| formula | space group | system | functional | remark | ²⁷Al Fermi contact coupling A_iso [MHz] | ²⁷Al anisotropic hyperfine constant b (A∥ = a + 2b) [MHz] |
|---|---|---|---|---|---|---|
| wurtzite AlN | P63mc | O on N's site next to Si on Al's site, charge +1, spin 1/2, about Cs symmetry, nucleus: Al with 4 N at 1.87 to 1.90 Å, 6.38 Å from the atom with the most spin, mean of 2 alike | PBEsol on HSE06 geometries | this charge is never the stable one; rough, as it's sensitive to the k-mesh; the isotropic part lacks core polarization | 8.75 | -0.14 |
| sapphire (alumina) | - | Rh_Al defect, charge -3, spin 1/2, about C1 symmetry, nucleus: Al with 3 O at 1.78 Å, 2.29 Å from the atom with the most spin | HSE06 | this charge is never the stable one; the isotropic part lacks core polarization | -56.0 | -1.53 |